Calculated properties

At the level of a mean-field microkinetic model on RPBE//rev-vdW-DF2 (worse than guessing on published processes), thermal ALD of TiN on N/Ti-terminated TiN(100) from Ti(CH3)2Cp2, then H2, then NH3 (doses: 10 Pa for 2 s then 100 Pa for 10 s then 100 Pa for 10 s, with 5 s purges) (remark: this model missed its lab check; the model lacks some of a nitride's states, so a lack of growth may be false; the model has no sink for the precursor's carbon, so any that stays limits growth; no growth of TiN; that may be false, as this functional puts deposition too far uphill) shows a net N growth per cycle (400 °C) of 0.00 atoms/nm² and a net Ti growth per cycle (400 °C) of 0.00 atoms/nm².